[RPBE] hydrogen diffusion along the Σ11 (113)[1-10] symmetric tilt grain boundary in face-centered cubic iridium (remark: the same calculation in r2SCAN missed its lab check): energy of substitutional H relative to the lowest-energy H configuration there = 0.82 eV, ΔE(H_i) relative to the most stable H state there = 0.00 eV